Calculated properties

Q: What does transition-state theory on rev-vdW-DF2//r²SCAN+rVV10 give for the reaction LaCp3 → C15H14La* + H* (by C-H scission, on the surface's metal atoms; LaCp3 = tris(cyclopentadienyl)lanthanum) at a full inhibitor layer of butanethiol (bound by BuSH → C4H9S* + ½ H2; 5.6 per nm²), less one molecule per cell, on clean TiN (100) facet (supercell area 1.78 nm², p$_{gas}$ = 10 Pa) (remark: not checked against measurements; from a constrained structure, not a true saddle; the final products' energy is unknown; the inhibitors move aside, over an unknown barrier; the reference layer relaxed to a lower form; with estimated vibrations)?
A: The log10 of the net rate per site in s⁻¹, ignoring competing reactions (150 °C) is -34.2, the log10 of the net rate per site in s⁻¹, ignoring competing reactions (250 °C) is -27.8 and the log10 of the net rate per site in s⁻¹, ignoring competing reactions (350 °C) is -23.5.

Q: What does transition-state theory on rev-vdW-DF2//r²SCAN+rVV10 give for TiI4 adsorbed on a full inhibitor layer of (dimethylamino)trimethylsilane (bound by SiMe3(NMe2) + H* → SiC3H9* + C2H7N; 2.8 per nm²), less one molecule per cell, on a-SiO$_{2}$ (4.1 OH/nm²) (supercell area 1.45 nm², p$_{gas}$ = 10 Pa) (remark: not checked against measurements; one patch of a glass that a learned potential made; the slab has a lower form; with estimated vibrations)?
A: The log10 of the equilibrium fractional coverage by the intact molecule, ignoring reactions (400 °C) is -10.7.

Task: estimate the r²SCAN+rVV10 result for the reaction [C6H5O]* + Hf(NMe2)4 → NMe2* + [C6H5O]Hf(NMe2)3* (Hf(NMe2)4 = tetrakis(dimethylamido)hafnium) at a full inhibitor layer of phenol (bound by phenol → C6H5O* + ½ H2; 2.7 per nm²) on bare (110) face of tungsten (simulation cell cross-section 1.48 nm²) (remark: not checked against measurements; an unconfirmed saddle).
Answer: transition-state energy (relative to the separated reactants) 0.28 eV and activation barrier (from the adsorbed state) 1.31 eV

Task: estimate the HSE06-D3(BJ)//r²SCAN+rVV10 result for the reaction O-H* + ZnEt2 → O-ZnEt* + C2H6 (ZnEt2 = diethylzinc) on a-HfO$_{2}$ (6.7 OH/nm²) (simulation cell cross-section 1.19 nm²) (remark: not checked against measurements; one patch of a glass that a learned potential made).
Answer: reaction energy (from the separated reactants to the adsorbed products) -2.28 eV, reaction energy (from the separated reactants to the separated products) -1.97 eV, reaction energy (from the separated reactants to the separated products, with the surface annealed) -2.07 eV and desorption energy of the gaseous product 0.31 eV

Task: estimate the transition-state theory on r²SCAN+rVV10 result for the reaction CCTBA → Co2(CO)5(C6H10)* + CO* (CCTBA = dicobalt hexacarbonyl tert-butylacetylene) at a full inhibitor layer of aniline (bound by aniline → C6H6N* + ½ H2; 5.4 per nm²), less one molecule per cell, on bare (111) face of copper (supercell area 1.48 nm², p$_{gas}$ = 10 Pa) (remark: not checked against measurements; a higher saddle may lie on the way; a surface atom is drawn up, over an unknown barrier; an unconfirmed saddle; with estimated vibrations).
Answer: Arrhenius activation energy of the reaction from the adsorbed state (250 °C) 2.97 eV, log10 of the prefactor of the reaction from the adsorbed state in s⁻¹ (250 °C) 14.6, log10 of the rate constant of the reaction from the adsorbed state in s⁻¹ (250 °C) -14.0 and log10 of the forward rate per site in s⁻¹, ignoring the reverse reaction (250 °C) -22.3

Q: What does r²SCAN+rVV10 give for the reaction [C4H7O]* + HfCp2Me2 → Me* + [C4H7O]Hf(C5H5)2Me* (HfCp2Me2 = bis(cyclopentadienyl)dimethylhafnium) at a full inhibitor layer of butanal (bound by butanal → C4H7O* + ½ H2; 3.8 per nm²), less one molecule per cell, on bare (0001) face of ruthenium (simulation cell cross-section 1.57 nm²) (remark: not checked against measurements)?
A: The reaction energy (from the separated reactants to the adsorbed products) is -1.77 eV.